r²SCAN (VASP) run on InP in F-43m, interstitial Cu at the coherent twin boundary on (111), rotational twin, net charge +1, vs. its bulk ground-state site on whichever side of the polar twin plane is lower in energy (remark: not checked against measurements; uncertain by about 0.005 eV from the potential step across the fault) finished: E_site (3.9 Å from the fault midplane toward the cation face, neighbors: 4 P) = 0.008 eV, E_site (4.5 Å from the fault midplane toward the cation face, neighbors: 3 P) = 0.001 eV, site energy E_site for a position adjacent to 3 P and offset 5.7 Å from the middle of the fault toward the anion-polar face = 0.023 eV, site energy E_site for a position adjacent to 4 P and offset 6.5 Å from the middle of the fault toward the anion-polar face = 0.030 eV, E_site (8.1 Å from the fault midplane toward the cation face, neighbors: 3 P) = 0.007 eV
HSE06 on r²SCAN geometries (VASP) run on BP in F-43m, Mg on B's site at the coherent twin boundary on (111), rotation-type twin, net charge -1, vs. the equivalent bulk site on whichever side of the polar fault is lower in energy (remark: not checked against measurements; uncertain by about 0.005 eV from the potential step across the fault) finished: site energy at 1.0 Å from the fault center toward the anion face (hexagonal stacking) = -0.090 eV, E_site at d = 1.6 Å from the fault center (cation-face side, cubic layer) = -0.191 eV
HSE06 on r²SCAN geometries (VASP) run on SiC in P63mc, Hf on Si's site at the stacking fault (4,1) on (0001), polytype 4H, Zhdanov sequence running towards the Si face, q = 0, referenced to its cubic (k) site in the bulk (remark: not checked against measurements) finished: E_site at d = 0.3 Å from the fault center (cation-face side, cubic layer) = 0.204 eV, site energy at 2.2 Å from the fault center toward the anion face (cubic stacking) = 0.214 eV, site energy at 4.7 Å from the fault center toward the anion face (cubic stacking) = 0.010 eV
r²SCAN (VASP) run on Ge in Fd-3m, Sn on Ge's site at the intrinsic stacking fault on (111), defect charge 0, its bulk site taken as zero (remark: not checked against measurements) finished: relative energy of the site with local hexagonal stacking at a distance of 0.4 Å from the middle of the fault = -0.047 eV, relative energy of the site with local hexagonal stacking at a distance of 2.9 Å from the middle of the fault = -0.032 eV, segregation energy in a cubic-stacked layer 3.7 Å from the fault centre = -0.012 eV, segregation energy in a cubic-stacked layer 10.3 Å from the fault centre = -0.001 eV
PBEsol on rescaled r²SCAN geometries (VASP) run on InSb in F-43m, B on In's site at the intrinsic stacking fault on (111), defect charge 0, its bulk site taken as zero (remark: not checked against measurements; the reference site may not be converged) finished: site energy at 0.5 Å from the fault center toward the cation face (hexagonal stacking) = 0.031 eV, site energy at 3.3 Å from the fault center toward the anion face (hexagonal stacking) = 0.059 eV, E_site at d = 4.3 Å from the fault center (cation-face side, cubic layer) = 0.001 eV
r²SCAN (VASP) run on GaAs in F-43m, Si on Ga's site at the intrinsic stacking fault on (111), q = +1, with respect to the same defect in the bulk on the polar fault's low-energy side (remark: not checked against measurements; uncertain by about 0.005 eV from the potential step across the fault) finished: site energy at 0.4 Å from the fault center toward the cation face (hexagonal stacking) = -0.006 eV, site energy at 2.9 Å from the fault center toward the anion face (hexagonal stacking) = 0.011 eV, E_site at d = 3.7 Å from the fault center (cation-face side, cubic layer) = -0.013 eV, E_site at d = 10.2 Å from the fault center (cation-face side, cubic layer) = 0.000 eV
r²SCAN (VASP) run on AlP in F-43m, Ga on Al's site at the intrinsic stacking fault on (111), charge 0, relative to its site in the bulk (remark: not checked against measurements) finished: site energy at 0.4 Å from the fault center toward the cation face (hexagonal stacking) = 0.009 eV, site energy at 2.8 Å from the fault center toward the anion face (hexagonal stacking) = 0.002 eV, E_site at d = 3.6 Å from the fault center (cation-face side, cubic layer) = 0.008 eV, site energy at 5.9 Å from the fault center toward the anion face (cubic stacking) = 0.001 eV, E_site at d = 9.9 Å from the fault center (cation-face side, cubic layer) = 0.000 eV
r²SCAN (VASP) run on Al in Fm-3m, Ir on Al's site at the coherent twin boundary on (111), ΔE = E(site) − E(bulk site) (remark: not checked against measurements) finished: relative energy of the site with local hexagonal stacking at a distance of 0.0 Å from the middle of the fault = 0.002 eV, segregation energy in a cubic-stacked layer 2.3 Å from the fault centre = 0.185 eV, segregation energy in a cubic-stacked layer 4.6 Å from the fault centre = -0.026 eV, segregation energy in a cubic-stacked layer 6.9 Å from the fault centre = 0.016 eV